| Formula | Case | Method | Remark | Result |
|---|---|---|---|---|
| slab model of the monoclinic HfO₂ (100) surface (P21/c, free-standing, 6 cation layers) | with 1 × (O replaced by NH) on each face per 27 Å² cell | one-shot HSE06 on r²SCAN+rVV10 orbitals and geometries | not checked against measurements; sensitive to the arrangement of H; the k-mesh can miss a band edge | ionisation energy I (mean of top and bottom faces) 6.84 eV; mean of the top- and bottom-surface EAs 1.59 eV; calculated bandgap (counting any surface states) 5.25 eV |
| slab model of the monoclinic Hf₀.₅Zr₀.₅O₂ (011) surface (P21/c, free-standing, 8 cation layers) | Hf and Zr in alternate planes, with 3 × (O replaced by NH) on each face per 38 Å² cell | one-shot HSE06 on r²SCAN+rVV10 orbitals and geometries | this method missed its lab check; sensitive to the arrangement of H; the k-mesh can miss a band edge | ionization energy from the bulk VBM at the surface with the higher vacuum level 6.38 eV; bulk-referenced IP of the surface with the lower vacuum energy 6.35 eV |
| free-standing (110) slab of tetragonal (P42/nmc) ZrO₂ with 6 cation layers | indexed on a 3.6 × 3.6 × 5.2 Å cell, 1×2 cell, bare, held to its symmetry | one-shot HSE06 on r²SCAN+rVV10 orbitals and geometries | not checked against measurements; keeps its phase only while its symmetry is held; the k-mesh can miss a band edge | ionisation energy I (mean of top and bottom faces) 8.74 eV; mean of the top- and bottom-surface EAs 3.47 eV; calculated bandgap (counting any surface states) 5.27 eV |